Computed values

Compound; Space group; Case; Theory; Remark; Surface energy [J/m2]
Sc3Pd2In3; P-62m; (10-10) surface, 19.2 Å film; DFT-HSE06; doubtful: it includes the strain energy of another functional's geometry; 1.53
(010) InAl4P2As3 surface; #8; 8.0 Å thick film; r2SCAN+D3(BJ); doubtful: it includes the strain energy of another functional's geometry; 0.98
(010) Ni3CuSn3 surface; #8; 8.1 Å thick film; r2SCAN+rVV10; -; 1.37
(110) RuPdGa2 surface; #225; 10.7 Å thick film; PET-OMat-S (machine-learned potential); -; 0.99
(100) Al3As2Sb surface; #31; 12.4 Å thick film; r2SCAN+rVV10; doubtful: it includes the strain energy of another functional's geometry; 0.84
(0001) Ti6Sn2O surface; #164; 14.2 Å thick film; DFT-PBEsol; -; 1.98
(101) Sc5PtAu4 surface; #123; 6.6 Å thick film; DFT-PBEsol; -; 1.57
Mo2N3; Cm; (010) surface, 17.1 Å film; DFT-PBEsol; -; 2.56
(110) Ta2Ru surface; #123; 6.7 Å thick film; DFT-PBEsol; -; 2.72
(001) Ti5Nb2 surface; #15; 10.7 Å thick film; DFT-HSE06; doubtful: it includes the strain energy of another functional's geometry; 2.27
(110) Sr3Cu4Al2 surface; #12; 16.0 Å thick film; DFT-HSE06; doubtful: it includes the strain energy of another functional's geometry; 0.92
TaNbC2; P4/nmm; (100) surface, 4.7 Å film; DFT-PBEsol; -; 3.64